## Zr3C2Sn MAX phase, neutral vacant Zr site (6-fold site), 36 atoms/cell
HSE06 results
DOS near EF (about ±0.4 eV): 0.251 states/eV per atom

## BePbSb2 [I-42d]
r2SCAN+D3(BJ) results
DOS near EF (about ±0.4 eV): 0.139 states/eV per atom

## GdIrIn [P31m], Co-for-Ir substitution (next to 6 Gd and 3 In), on 1 of 9 sublattice sites
PBEsol results
DOS near EF (about ±0.4 eV): 0.738 states/eV per atom
DOS spin polarization near EF: -1.09 %
total magnetic moment per cell: 63.4 μ_B
maximum spin magnetic moment on a single atom: 6.998 μ_B

## Ti6IrGe2 [P-62m], neutral vacant Ge site, 27 atoms/cell
MGGAC results
DOS near EF (about ±0.4 eV): 1.054 states/eV per atom

## MoSi2-type Ti2Pd [I4/mmm], Lu substituting for Ti, 1 in 18
r2SCAN+SOC results
DOS near EF (about ±0.4 eV): 0.716 states/eV per atom

## HfZr3TiN5 [I4mm], O-for-N substitution (next to 1 Hf, 1 Ti and 4 Zr), 10% O substitution
r2SCAN+SOC results
DOS near EF (about ±0.4 eV): 0.366 states/eV per atom

## WTi5C4Si2 [P3m1], neutral Ti vacancy (site 3 of 5), 48-atom cell
r²SCAN results
DOS near EF (about ±0.4 eV): 0.278 states/eV per atom

## Sc10Sb5As3Se2 [Pm]
BEEF-vdW results
DOS near EF (about ±0.4 eV): 0.334 states/eV per atom

## Ti3MoC3N [Cm]
PBEsol results
DOS near EF (about ±0.4 eV): 0.359 states/eV per atom

## VNiP [P-62m]
LDA results
DOS near EF (about ±0.4 eV): 0.941 states/eV per atom

## Ag2ClF2 [Fddd]
PBEsol results
DOS near EF (about ±0.4 eV): 0.502 states/eV per atom

## LuNi4Cd [F-43m], neutral Ni-on-Cd antisite defect, 24 atoms/cell
PBEsol results
DOS near EF (about ±0.4 eV): 1.113 states/eV per atom

## CaNi4Si6 [I-42m], Zn-for-Si substitution (8-fold site), on 1 of 18 sublattice sites
r²SCAN results
DOS near EF (about ±0.4 eV): 0.336 states/eV per atom

## Pd4AuIn3 [P4/mmm], neutral vacant In site (site 3 of 3), 32 atoms/cell
r²SCAN results
DOS near EF (about ±0.4 eV): 0.370 states/eV per atom

## NiBi2 [Pa-3], Sb substituting for Bi, 1 in 16
r2SCAN+SOC results
DOS near EF (about ±0.4 eV): 0.510 states/eV per atom

## La2Ir4CuSi3 [P-4m2], neutral Si vacancy (4-fold site), 30-atom cell
PBEsol results
DOS near EF (about ±0.4 eV): 0.423 states/eV per atom